First-principles data

formula & symmetry & system & functional & result \\
\hline
ZnN$_6$ & P2$_1$/c, monoclinic & +1.5% isotropic strain within the (100) plane & HSE06+D3(BJ) & computed VBM–CBM gap 4.9 eV \\
Cu2AlGaTe4 & I-4 & - & PET-OMat-S (machine-learned potential) & lowest Γ-point phonon frequency excluding acoustic modes (imaginary reported as negative) 52.76 cm⁻¹ \\
Na$_2$SiSO$_6$ & R3, rhombohedral & - & M11-L & conduction-band effective mass 0.59 m_e \\
Ti2Pt2GeSi & R3m & - & PBEsol & conduction-band effective mass 0.54 m_e \\
Pt$_5$V & Cmmm, orthorhombic & in the TiPt$_5$ lattice & PBEsol+DMFT & computed VBM–CBM gap 0.0 eV \\
ScAgGa2 & P4/mmm & - & rSCAN & computed VBM–CBM gap 0.0 eV \\
Al$_2$GaYN$_4$ & Pmm2, orthorhombic & +3.6% axial strain along [010] at fixed cross-section & DD-r²SCANH & computed direct band gap 4.026 eV \\
Zr$_3$Mg & P6$_3$/mmc, hexagonal & - & HSE06 & heat of formation 0.1 eV per atom \\